tetragonal CuAsSe4 (I4_1md, tetragonal)
functional: hybrid DFT (HSE06)
remark: doubtful: it includes the strain energy of another functional's geometry
E_form: 0.29 eV atom⁻¹

rhombohedral Ni2RhAl4 (R-3m, rhombohedral)
functional: hybrid DFT (HSE06)
atomic volume: 13.4 Å3/atom